Calculated properties

4H-SiC (P63mc), B on C's site next to Mg on Si's site, on the hexagonal site of Si and the quasi-cubic site of C, net spin 2 μB at charge +1 and 1 μB at charge 0, in a metastable form at charge +1 | DFT (r2SCAN) (remark: one charge is never the lowest (negative U); such values missed their lab check) | structural relaxation energy of the q = +1 state from the atomic positions of the q = 0 state: 0.19 eV | Huang–Rhys S of the final charge state +1 after a vertical transition at the geometry of charge state 0: 2.7 | ħΩ (charge +1, +1/0 configuration coordinate): 51 meV | structural relaxation energy of the q = 0 state from the atomic positions of the q = +1 state: 0.22 eV | Huang–Rhys S of the final charge state 0 after a vertical transition at the geometry of charge state +1: 3.0 | ħΩ (charge 0, +1/0 configuration coordinate): 60 meV
free sheet of graphene, one impact of a neutral 50 eV Ar atom, incident along the normal, aimed at a point 0.1 Å from the middle of the widest gap between the top atoms, on a line that passes 1.32 Å from C at the top and 1.36 Å from C at the top, slab at 0 K, at the moment of the greatest force on the projectile | PBEsol on r2SCAN geometries (remark: not checked against measurements; one trajectory, not a mean) | potential energy relative to the slab at rest and the projectile at infinity: 19.74 eV
bare (001) surface of C54-TiSi2, W atom (bonded to 5 Cl, and to 2 Si and 2 Ti of the surface) of intact adsorbed WCl5, coverage 0.64 per nm² | r2SCAN ΔSCF on r2SCAN+rVV10 geometries (remark: not checked against measurements; the thin slab distorts; the surface is metastable, as it has a lower form; at best metastable, as a reacted form is lower; about the mean of a spin-split line; less sure for a transition metal in a compound) | shift in W 4f7/2 core ionisation energy (binding energy plus adsorbate-free surface work function) relative to tungsten attached to 6 F in WF6 gas: -10.34 eV | tungsten 4f7/2 chemical shift (initial-state part, relative to tungsten bonded to 6 F in WF6 vapour, after adding the work function of the surface without adsorbates): -6.06 eV | final-state (FS) term of the W 4f7/2 CLS (ref. W bound to 6 F in WF6 gas, adsorbate-free surface WF added): -4.28 eV
rutile GeO2 (#136), germanium-site rhodium, charge +1, spin 1, about D2h symmetry, nucleus: Rh with 6 O at 1.91 to 1.92 Å, part of the defect and with the most spin | PBEsol on HSE06 geometries | net spin within the atom's Voronoi cell: 0.913 electrons
O vacancy with extra Cl near the Si3N4/SiO2 interface, 0.2 Å into the amorphous Si3N4 from interface 1 | hybrid DFT (HSE06) (remark: one site in one model; not checked against measurements) | Cl binding energy at fixed charge state q = 0 (free-atom reference, positive = bound): 1.21 eV | E_bind of Cl (isolated-atom reference, positive = stable against loss of the atom), E_F at the amorphous Si3N4 VBM: 3.70 eV
MoF6* + Si* → MoF5* + SiF* over Mo(321) at an Si precoverage of 5.4 per nm², 1.11 nm² cell | harmonic transition-state theory on r2SCAN+rVV10//rev-vdW-DF2 (remark: the same calculation in rev-vdW-DF2 missed its lab check on clean surfaces' barriers; the barrier may be too low, as DFT didn't follow the whole path; DFT didn't follow the whole path; may be too fast, as any rise to the separated fragments isn't counted) | log10 of the forward rate constant in site⁻¹ s⁻¹ at 200 °C and unit coverages: 7.2 | log10 of the forward rate constant in site⁻¹ s⁻¹ at 300 °C and unit coverages: 8.2 | log10 of the forward rate constant in site⁻¹ s⁻¹ at 400 °C and unit coverages: 8.9
the product complex of the gas-phase ligand exchange GaH2(C2H5) + BH3 → GaH3 + BH2CH2CH3, singlet | PBE0-D3(BJ)//ωB97X-D3(BJ) (remark: not checked against measurements) | enthalpy minus the summed enthalpies of the isolated reactants, all at 298 K: -161.5 kJ mol⁻¹
hydrogen transfer to the surface (N(CH3)2* → CH3NCH2* + H*) on θ-CuAl2(001) with Al termination and an initial O adatom density of 13.7 nm⁻², 1.46 nm² cell | harmonic transition-state theory on r2SCAN+rVV10//rev-vdW-DF2 (remark: the same calculation in rev-vdW-DF2 missed its lab check on clean surfaces' barriers; the surface itself rearranges; the layer rearranges into a lower form than its reference; the layer has a lower arrangement that the search missed; the barrier may be too high, as the path starts above the reactants' lowest state; counts from the reactant's rearranged layer; the top may be too high, as its layer is in a higher form than the reactant's; may include a further rebuilding of the surface) | log10 of the forward rate constant in s⁻¹ at 200 °C: -7.1 | log10 of the forward rate constant in s⁻¹ at 300 °C: -3.5 | log10 of the forward rate constant in s⁻¹ at 400 °C: -1.0
bare rutile SnO2(110), ordered monolayer of the amine C10H6F17N (R-NH2 → RNH2*, R = 1H,1H,2H,2H-perfluorodecyl), 3.11 molecules per nm², 2 per cell | rev-vdW-DF2 (remark: this kind of calculation missed its lab check; sensitive to the slab's thickness; such tilts were far too large) | average cant angle of the tails, measured from the surface normal: 41.5 deg
monoclinic P21/c HfO2 with 6.25% cation-site Nd doping and 1.56% of O sites vacant for charge compensation, clamped to the polar phase's (001) plane at 0% biaxial strain, in its own lowest orientation, one quasi-random Hf30Nd2O63 cell | r2SCAN+rVV10 | cell volume normalized per cation site: 34.50 Å^3 | σ_in-plane, mean (+ tensile, − compressive): -0.9 GPa
interstitial H near the interface of pseudomorphic Al0.25Ga0.75As on GaAs(001), 0.1 Å into the GaAs from interface 1, bonded to 1 As + 1 Ga at charge +1, bonded to 1 Ga at charge -1 | hybrid DFT (HSE06) (remark: one site in one model) | net spin moment of the cell at charge +1: 0.00 μB | shortest bond length of the H atom, to As, charge state +1: 1.527 Å | IAO partial charge on H (charge state +1): -0.05 e
ordered Hf0.5Zr0.5O2 (#7), hafnium-site tungsten, polar orthorhombic phase, Hf and Zr in alternate (001) planes, charge -1, spin 3/2, about C1 symmetry, nucleus: O with 1 Hf at 2.03 Å and 2 Zr at 2.03 to 2.14 Å, 2.8 Å from the atom with the most spin | PBEsol on HSE06 geometries | ¹⁷O isotropic hyperfine coupling constant: -9.30 MHz | anisotropic ¹⁷O hyperfine coupling constant b (A∥ = a + 2b): -0.91 MHz | net spin within the atom's Voronoi cell: 0.040 electrons